Simulation summary

RPBE run on rhombohedral Hg2BiCl (No. 160) (remark: doubtful) finished: mean Fermi velocity ⟨vF⟩ = 3.132 10⁵ m/s
DFT (PBE) run on rocksalt AgF, +1% biaxial strain in (110), no Poisson relaxation finished: mean Fermi velocity ⟨vF⟩ = 2.085 10⁵ m/s
DFT (PBE) run on L12 CuPt3 (No. 221), +2.4% shear, axes [110] and [001] (remark: doubtful) finished: mean Fermi velocity ⟨vF⟩ = 3.857 10⁵ m/s
DFT (PBE) run on hexagonal ordered Hf0.5Zr0.5N (No. 187), biaxial ε∥ = +0.8%, (0001) plane (remark: doubtful) finished: mean Fermi velocity ⟨vF⟩ = 4.591 10⁵ m/s
rev-vdW-DF2 run on tetragonal Ge2Si (No. 139) finished: mean Fermi velocity ⟨vF⟩ = 11.02 10⁵ m/s
LDA (VWN)+SOC run on V2MoRu (Fm-3m), at 3 GPa (remark: doubtful) finished: mean Fermi velocity ⟨vF⟩ = 2.919 10⁵ m/s
DFT-LDA run on tetragonal Pb3Sn (No. 115) (remark: doubtful) finished: mean Fermi velocity ⟨vF⟩ = 6.764 10⁵ m/s
RPBE run on 4H-Au (No. 194), uniaxial strain ∥ [0001]: +0.75% finished: mean Fermi velocity ⟨vF⟩ = 13.41 10⁵ m/s
LAK run on hcp Ir (No. 194), +2% biaxial strain in (0001), no Poisson relaxation (remark: doubtful) finished: mean Fermi velocity ⟨vF⟩ = 4.797 10⁵ m/s
DFT-LDA run on tetragonal Pt2CuAl (No. 123), +3.6% uniaxial deformation along [001], cell otherwise fixed (remark: doubtful) finished: mean Fermi velocity ⟨vF⟩ = 5.501 10⁵ m/s
DFT (PBE) run on B2 IrAl finished: mean Fermi velocity ⟨vF⟩ = 3.884 10⁵ m/s, G_VRH = 94.70 GPa, Hill Young's modulus EH = 250.0 GPa, elastic tensor component C11 = 309.4 GPa, elastic tensor component C12 = 192.8 GPa, elastic tensor component C44 = 131.1 GPa
DFT (PBEsol) run on rhombohedral CdMnO2 (No. 166), biaxial ε∥ = -2.4%, (0001) plane finished: mean Fermi velocity ⟨vF⟩ = 2.353 10⁵ m/s, max. atomic spin moment ms = 4.314 μ_B
DFT-LDA run on trigonal PbSnBi2 (No. 156), +1.5% biaxial strain in (0001), no Poisson relaxation (remark: doubtful) finished: mean Fermi velocity ⟨vF⟩ = 5.472 10⁵ m/s
revPBE+D3(BJ) run on rocksalt HgO finished: mean Fermi velocity ⟨vF⟩ = 3.145 10⁵ m/s, relative energy E_rel (reference: Pnma structure) = 114.8 meV/atom
vdW-DF-C09 run on trigonal ZrSeTe (No. 156), in the unit cell of PtSeTe finished: mean Fermi velocity ⟨vF⟩ = 4.103 10⁵ m/s
PW91 run on orthorhombic Nb2SiS (No. 44) finished: mean Fermi velocity ⟨vF⟩ = 3.175 10⁵ m/s
SCAN run on L12 LaPd3 (No. 221) finished: mean Fermi velocity ⟨vF⟩ = 7.915 10⁵ m/s
SCAN run on tetragonal TaVN2 (No. 123) finished: mean Fermi velocity ⟨vF⟩ = 5.080 10⁵ m/s
r2SCAN meta-GGA run on L21 Ru2FeSi finished: mean Fermi velocity ⟨vF⟩ = 4.141 10⁵ m/s, DOS spin polarization near EF = 74.30 %, max. atomic spin moment ms = 3.190 μ_B [expt.: ordered moment = 3.7 μB (Heusler, L21/B2, for Fe, 4.2 K)]
DFT (PBEsol) run on L11 NiCu (R-3m) finished: mean Fermi velocity ⟨vF⟩ = 3.524 10⁵ m/s
DFT (PBEsol) run on rhombohedral TlInNP (No. 160), pressure: 3 GPa (remark: doubtful) finished: mean Fermi velocity ⟨vF⟩ = 4.034 10⁵ m/s
DFT (PBEsol) run on hexagonal HfC (No. 194) (remark: doubtful) finished: mean Fermi velocity ⟨vF⟩ = 4.664 10⁵ m/s
DFT (PBEsol) run on hexagonal ordered Si0.5Ge0.5 (No. 194), in the unit cell of SiSn (remark: doubtful) finished: mean Fermi velocity ⟨vF⟩ = 10.00 10⁵ m/s